According to PBEsol, a Pd substitutional on Pt (Pd_Pt) in L12 Pt3Ag (on 1 of 24 sublattice sites) has a substitutional energy of -0.09 eV. At the HSE06 level, an As substitutional on In (As_In) in chalcopyrite CuInS2 (I-42d) (on 1 of 8 sublattice sites) shows a substitutional energy of 2.67 eV. At the r2SCAN+D3(BJ) level, an As substitutional on S (As_S) in 1T-NbS2 (on 1 of 18 sublattice sites) shows a substitutional energy of 1.66 eV. At the HSE06 level, an Au substitutional on Ag (Au_Ag) in AgCu7 (Cmmm) (on 1 of 4 sublattice sites) (remark: doubtful: it includes the strain energy of another functional's geometry) shows a substitutional energy of -0.54 eV. According to SCAN+rVV10, a Ga substitutional on Cd (Ga_Cd) (next to 1 S and 3 Te) in Cd3Zn5S2Te6 (Cm) (on 1 of 6 sublattice sites) (remark: doubtful: it includes the strain energy of another functional's geometry) has a substitutional energy of 0.90 eV. At the r²SCAN level, a Te substitutional on Sb (Te_Sb) in Ga2Al2P3Sb (Pm) (on 1 of 4 sublattice sites) shows a substitutional energy of 0.53 eV. According to PET-OMat-S (machine-learned potential), a substitutional Ni atom (Ni_B) (7-fold site) in α-B (R-3m) (on 1 of 48 sublattice sites) has a substitutional energy of 1.39 eV. At the MS1 level, a Zr substitutional on Hf (Zr_Hf) (3-fold site) in Hf4SeS (P-6m2) (on 1 of 16 sublattice sites) shows a substitutional energy of -0.13 eV. At the MACE-MPA-0 (machine-learned potential) level, Au substituting for In (site 1 of 2) in bixbyite In2O3 (Ia-3) (1 in 16) shows a substitutional energy of 4.95 eV. At the HSE06 level, a Sn substitutional on Al (Sn_Al) (site 1 of 2) in TiPd4Al3 (R-3m) (on 1 of 12 sublattice sites) shows a substitutional energy of 1.25 eV. At the SOGGA level, Hf substituting for Nb in NbCrN (P4/nmm) (1 in 8) (remark: doubtful: it includes the strain energy of another functional's geometry) shows a substitutional energy of -1.08 eV. At the PBEsol level, a P substitutional on N (P_N) in Fe7InN2 (Fm-3m) (on 1 of 8 sublattice sites) shows a substitutional energy of 1.18 eV. At the SevenNet-l3i5 (machine-learned potential) level, a Sb substitutional on Bi (Sb_Bi) (6-fold site) in beta-BiNbO4 (on 1 of 4 sublattice sites) shows a substitutional energy of 0.09 eV. At the rev-vdW-DF2 level, a Ca substitutional on Cu (Ca_Cu) in Cu3Au-type PtCu3 (on 1 of 24 sublattice sites) (remark: doubtful: it includes the strain energy of another functional's geometry) shows a substitutional energy of -0.34 eV. At the r²SCAN level, a Fe substitutional on Rh (Fe_Rh) (next to 7 Mg, 6 Rh and 1 V) in Mg3VRh4 (R-3m) (on 1 of 16 sublattice sites) shows a substitutional energy of 2.43 eV. According to HSE06, S substituting for P (site 1 of 2) in In3NPAs (Cm) (1 in 6) (remark: doubtful: it includes the strain energy of another functional's geometry) has a substitutional energy of -0.34 eV. According to r²SCAN, a Hg substitutional on Ga (Hg_Ga) in Ca4Ag2InGa (R-3m) (on 1 of 4 sublattice sites) has a substitutional energy of -0.28 eV. According to PET-OMat-S (machine-learned potential), a Sn substitutional on P (Sn_P) (site 8 of 8) in gamma-MnP4 (on 1 of 32 sublattice sites) has a substitutional energy of 2.04 eV. At the PET-OMat-S (machine-learned potential) level, Zr substituting for Sn in NiAs-type PtSn (P63/mmc) (1 in 16) shows a substitutional energy of -0.60 eV. According to r²SCAN, a Zr substitutional on Hf (Zr_Hf) (site 4 of 4) in Hf7C3 (R-3m) (on 1 of 28 sublattice sites) has a substitutional energy of 0.05 eV. At the LDA level, a Pb substitutional on In (Pb_In) in YTl2InBr6 (R3) (on 1 of 4 sublattice sites) (remark: doubtful: it includes the strain energy of another functional's geometry) shows a substitutional energy of 0.64 eV. According to PBEsol, an Ir substitutional on Ge (Ir_Ge) in chalcopyrite-type ZnGeP2 (on 1 of 8 sublattice sites) (remark: doubtful) has a substitutional energy of 0.80 eV. At the LDA level, an As substitutional on Sb (As_Sb) in InGa3P3Sb (Pmm2) (on 1 of 4 sublattice sites) (remark: doubtful: it includes the strain energy of another functional's geometry) shows a substitutional energy of -0.56 eV. According to SevenNet-l3i5+D3(BJ) (machine-learned potential), a Li substitutional on Si (Li_Si) in orthorhombic SiSe2 (on 1 of 12 sublattice sites) (remark: doubtful: it relaxed to a cell whose proportions differ from the given one's by over 8%) has a substitutional energy of 1.08 eV.